Computed values

At the RPBE//rev-vdW-DF2 level, SiH3 adsorbed on Si-terminated IrSi(011) (axes b < a < c) precovered with 15.3 Si per nm² (1.57 nm² cell) (remark: the same calculation in rev-vdW-DF2 missed its lab check on clean surfaces; an adsorbed state may be short-lived; the layer is metastable) shows a ΔE_ads relative to the clean surface (positive = weaker adsorption) of 0.33 eV.

At the rev-vdW-DF2 level, HCOOH adsorbed on Mo(110) precovered with 6.2 O per nm² (1.12 nm² cell) (remark: this method missed its lab check on clean surfaces) shows a ΔE_ads relative to the clean surface (positive = weaker adsorption) of 0.39 eV.

According to RPBE//rev-vdW-DF2, TiCpCl3 adsorbed on Al-terminated γ-TiAl(110) precovered with 5.8 C2H5 per nm² (slab cell with a surface area of 1.37 nm²) (remark: the same calculation in rev-vdW-DF2 missed its lab check on clean surfaces; the surface itself rearranges; may include the slab's own magnetism; may include a further rebuilding of the surface; it binds differently on the clean surface) has a ΔE_ads relative to the clean surface (positive = weaker adsorption) of 0.52 eV.

At the optB88-vdW//rev-vdW-DF2 level, Si₂H₆ adsorbed on Si-terminated CoSi₂(111) precovered with 2.7 (Cp) per nm² (slab cell with a surface area of 1.49 nm²) (remark: the same calculation in rev-vdW-DF2 missed its lab check on clean surfaces; the search may have missed a lower arrangement of the layer; the clean surface's cell may differ in width) shows a ΔE_ads relative to the clean surface (positive = weaker adsorption) of -0.06 eV.

At the r²SCAN+rVV10//rev-vdW-DF2 level, (CH₃)₂NNH₂ on Me-amd-precovered Ir(111) (2.5 Me-amd/nm²) (1.61 nm² cell, Me-amd: N,N'-dimethylacetamidinate) (remark: the same calculation in rev-vdW-DF2 missed its lab check on clean surfaces; the clean surface's cell may differ in width) shows a ΔE_ads relative to the clean surface (positive = weaker adsorption) of 0.89 eV.

According to RPBE//rev-vdW-DF2, NiCp(NO) adsorbed on Al/Ni-terminated NiAl(110) precovered with 22.4 Ni per nm² (slab cell with a surface area of 0.94 nm²) (remark: the same calculation in rev-vdW-DF2 missed its lab check on clean surfaces; the surface itself rearranges; the layer rearranges into a higher form than its reference, and a lower one may exist; an adsorbed state may be short-lived; it binds differently on the clean surface) has a ΔE_ads relative to the clean surface (positive = weaker adsorption) of -2.18 eV.

According to r²SCAN+rVV10//rev-vdW-DF2, the SiH₂I₂ adsorbate on the CoSi(100) slab with mixed Co–Si termination and a pre-existing adlayer of 3.4 CH₂CHCH₂ units per nm² (slab cell with a surface area of 1.17 nm²) (remark: the same calculation in rev-vdW-DF2 missed its lab check on clean surfaces; the layer rearranges into a higher form than its reference, and a lower one may exist; it may split as it lands; an adsorbate has partly split; an adsorbed state may be short-lived; the slab's lower magnetic state isn't used) has a ΔE_ads relative to the clean surface (positive = weaker adsorption) of 0.91 eV.

At the RPBE//rev-vdW-DF2 level, Al(C₂H₅)₃ adsorbed on (111)-oriented, Al/Sc-terminated Al₃Sc after prior adsorption of 5.2 I atoms per nm² (slab cell with a surface area of 1.16 nm²) (remark: the same calculation in rev-vdW-DF2 missed its lab check on clean surfaces; it binds differently on the clean surface) shows a ΔE_ads relative to the clean surface (positive = weaker adsorption) of 0.46 eV.

According to rev-vdW-DF2, Ru(acac)3 adsorbed on Al-terminated RuAl(100) precovered with 14.9 Al per nm² (1.61 nm² cell, acac: acetylacetonate) (remark: this method missed its lab check on clean surfaces; the layer is metastable; it binds differently on the clean surface) has a ΔE_ads relative to the clean surface (positive = weaker adsorption) of -0.41 eV.

At the rev-vdW-DF2 level, CH₃OH on Cp-precovered Ru(10-15) (1.8 Cp/nm²) (slab cell with a surface area of 1.69 nm²) (remark: this method missed its lab check on clean surfaces; the clean surface's cell may differ in width) shows a ΔE_ads relative to the clean surface (positive = weaker adsorption) of 0.20 eV.

At the RPBE//rev-vdW-DF2 level, Rh(CH2CHCHCH2)Cp adsorbed on Rh(211) precovered with 7.9 NH per nm² (slab cell with a surface area of 1.78 nm²) (remark: the same calculation in rev-vdW-DF2 missed its lab check on clean surfaces; it binds differently on the clean surface) shows a ΔE_ads relative to the clean surface (positive = weaker adsorption) of 1.56 eV.

At the r²SCAN+rVV10//rev-vdW-DF2 level, adsorbed SiH₃SiHSiH₃ on the Ni-terminated δ-phase Ni₂Si(100) slab (lattice parameters b < a < c) with a preadsorbed Si coverage of 13.4 nm⁻² (slab cell with a surface area of 1.05 nm²) (remark: the same calculation in rev-vdW-DF2 missed its lab check on clean surfaces; the surface itself rearranges; a bond is so stretched that an adsorbate may be little more than its pieces; an adsorbed state may be short-lived; the clean surface was searched harder than the layer) shows a ΔE_ads relative to the clean surface (positive = weaker adsorption) of 2.99 eV.

At the rev-vdW-DF2 level, Al(CH₃)₂Cl adsorbed on Al-terminated Al₃Ti(110) precovered with 8.6 Br per nm² (slab cell with a surface area of 1.4 nm²) (remark: this method missed its lab check on clean surfaces; the surface itself rearranges; the layer rearranges into a lower form than its reference; an adsorbate has partly split; an adsorbed state may be short-lived; may include a further rebuilding of the surface; it binds differently on the clean surface) shows a ΔE_ads relative to the clean surface (positive = weaker adsorption) of 0.77 eV.

According to RPBE//rev-vdW-DF2, Si₃H₈ adsorbed on Si-terminated NbSi₂(10-12) precovered with 6.5 Br per nm² (slab cell with a surface area of 1.53 nm²) (remark: the same calculation in rev-vdW-DF2 missed its lab check on clean surfaces; the surface itself rearranges; an adsorbed state may be short-lived; it may split as it lands; it binds differently on the clean surface) has a ΔE_ads relative to the clean surface (positive = weaker adsorption) of 0.46 eV.

According to r²SCAN+rVV10//rev-vdW-DF2, H2 adsorbed on Al-terminated Al3Ta(110) precovered with 15.8 Ta per nm² (1.4 nm² cell) (remark: the same calculation in rev-vdW-DF2 missed its lab check on clean surfaces; an adsorbed state may be short-lived; it may split as it lands; it binds differently on the clean surface) has a ΔE_ads relative to the clean surface (positive = weaker adsorption) of -0.42 eV.

According to r²SCAN+rVV10//rev-vdW-DF2, WOCl4 adsorbed on Si-terminated tetragonal WSi2(112) precovered with 6.4 Cl per nm² (1.24 nm² cell) (remark: the same calculation in rev-vdW-DF2 missed its lab check on clean surfaces; the surface itself rearranges; an adsorbed state may be short-lived; the layer has a lower arrangement that the search missed; may include a further rebuilding of the surface; the clean surface was searched harder than the layer; it binds differently on the clean surface) has a ΔE_ads relative to the clean surface (positive = weaker adsorption) of 2.05 eV.

According to r²SCAN+rVV10//rev-vdW-DF2, SiH2I2 adsorbed on Ru/Si-terminated CsCl-type RuSi(110) precovered with 7.2 Cl per nm² (0.97 nm² cell) (remark: the same calculation in rev-vdW-DF2 missed its lab check on clean surfaces; the layer rearranges into a higher form than its reference, and a lower one may exist; an adsorbed state may be short-lived; it may split as it lands; it binds differently on the clean surface) has a ΔE_ads relative to the clean surface (positive = weaker adsorption) of 1.26 eV.

According to optB88-vdW//rev-vdW-DF2, CH₃(ads) on TiSi₂(111) (C54 phase, Si-terminated, precovered with C₆H₆ at 1.7 × 10¹⁴ cm⁻²) (slab cell with a surface area of 1.82 nm²) (remark: the same calculation in rev-vdW-DF2 missed its lab check on clean surfaces; the clean surface's cell may differ in width) has a ΔE_ads relative to the clean surface (positive = weaker adsorption) of 0.00 eV.

At the rev-vdW-DF2 level, Pt(CH₃)₂(CO)₂/PtSi(011) (b < a < c setting, Si-terminated) with 5.7 Cl/nm² preadsorbed (slab cell with a surface area of 1.58 nm²) (remark: this method missed its lab check on clean surfaces; the surface itself rearranges; it may split as it lands; it binds differently on the clean surface) shows a ΔE_ads relative to the clean surface (positive = weaker adsorption) of 0.96 eV.